Calculated properties

Crystal & Space group & Case & Method & Remark & Result \\
\hline
OH-terminated amorphous Ta₂O₅ (4.7 OH nm⁻²) & - & surface O atom (bonded to 2 Ta, and to Ti of the adsorbate; 2.9 Å below the adsorbate-free surface's top heavy atom) beside the adsorbed product of the step O-Ti(NMe2)3* + H2O → O-Ti(NMe2)2(OH)* + HNMe2 (earlier: Ti(NMe2)4 binds at O-H and loses NMe2 as HNMe2), areal coverage of 0.79 per square nanometer & HSE06 ΔSCF on r²SCAN+rVV10 geometries & its lab check passed, but had no case like this; one small patch, and a learned potential made the glass; the surface is metastable, as it has a lower form; the product may have lower forms & O 1s core-level binding energy (CLBE, from the surface's pre-adsorption vacuum level, aligned to one measured peak) 535.22 eV; O 1s BE shift from the substrate signal -0.10 eV \\
GaN & - & As_N-Sc_Ga complex, charge +2, spin 1, about Cs symmetry, nucleus: Ga with 3 N at 1.89 to 1.91 Å and 1 As at 2.41 Å, 2.41 Å from the atom with the most spin, mean of 2 alike & r²SCAN on HSE06 geometries & - & CQ(⁶⁹Ga) 46.7 MHz; ∫(ρ↑ − ρ↓) dV over the atom's Voronoi cell 0.055 electrons \\
a-ZrSiO₄ & - & one H2O molecule, at one cell's bottleneck, in a ring of 1 Zr, 6 Si and 7 O atoms, centred 1.88 Å from the nearest atom of the undisturbed glass, closest contact H to O 1.92 Å, at the transition state & r²SCAN+rVV10 & a learned potential made the glass; for the intact gas, which may also react with the glass; a lower path may be missing & 7th highest harmonic vibrational wavenumber of the guest in the rigid glass 330 cm-1; 8th highest harmonic vibrational wavenumber of the guest in the rigid glass 260 cm-1 \\
Ta₂C & P3̄m1, #164 & vacancy-mediated Li diffusion, Ta-site substitutional–vacancy pair, vacancy also on the Ta site & DFT (r2SCAN) & - & local magnetic moment on Li in the most stable configuration 0 μ_B; ground-state relaxation volume -2.4 Å3; d_min(Li-C) in the lowest-energy configuration 2.15 Å \\